delta′-NbN | LDA (remark: doubtful: it includes the strain energy of another functional's geometry) | formation energy: -1.56 eV/atom [lab value: NbN (phase not stated): formation enthalpy = -56.2 kcal/mol (298 K)]
MoW3 in Ama2 | r2SCAN | formation energy: 0.10 eV/atom